Calculated properties

At the SevenNet-l3i5 (machine-learned potential) level, ordered Na0.5Li0.5Ba0.75Sr0.25H3 in #115 shows an enthalpy of formation of -0.40 eV/atom.